free pair of neutral mercury atoms, lowest electronic state found | scalar-relativistic r2SCAN | HOMO energy at 0.45 Å: -3.58 eV | HOMO energy at 0.5 Å: -4.59 eV | HOMO energy at 0.6 Å: -2.08 eV | HOMO energy at 0.7 Å: -3.10 eV | HOMO energy at 0.8 Å: -3.84 eV | HOMO energy at 0.9 Å: -5.23 eV
isolated neutral V–La atom pair, lowest electronic state found | scalar-relativistic r2SCAN | HOMO energy at 0.7 Å: -3.97 eV | HOMO energy at 0.8 Å: -3.51 eV | HOMO energy at 0.9 Å: -3.60 eV | HOMO energy at 1 Å: -4.44 eV | HOMO energy at 1.1 Å: -3.68 eV | HOMO energy at 1.2 Å: -3.54 eV
isolated neutral V–Sb atom pair, lowest electronic state found | scalar-relativistic r2SCAN | HOMO energy at 2 Å: -4.86 eV | HOMO energy at 2.2 Å: -4.97 eV | HOMO energy at 2.4 Å: -4.82 eV
an isolated pair of neutral Ru and In atoms, lowest electronic state found | scalar-relativistic r2SCAN | HOMO energy at 0.8 Å: -5.34 eV | HOMO energy at 0.9 Å: -5.60 eV | HOMO energy at 1 Å: -5.38 eV | HOMO energy at 1.1 Å: -4.88 eV | HOMO energy at 1.2 Å: -4.50 eV | HOMO energy at 1.3 Å: -4.28 eV